Computed values

At the r2SCAN-D4//ωB97X-D3(BJ) level, the gas-phase dissociative electron attachment e⁻ + InMe(acac) → In(acac)⁻ + CH3 (acac: acetylacetonato) (remark: not checked against measurements) shows a thermochemical threshold at 0 K of 0.53 eV. At the r2SCAN-D4//ωB97X-D3(BJ) level, the gas-phase dissociative ionization e⁻ + Te(OH)(OiPr) → Te(OiPr) + OH⁺ + 2 e⁻ (remark: not checked against measurements) shows a thermochemical threshold at 0 K of 15.76 eV.